{"formula": "Ga4AsPSb2", "sg": "Pm, No. 6", "xc": "DFT-PBE", "volume [Å³ per atom]": 25.9}